DFT results

ordered Hg0.5Zn0.5S in R3m, #160, (11-20) face; r²SCAN+rVV10; E_vac − E_VBM: 5.90 eV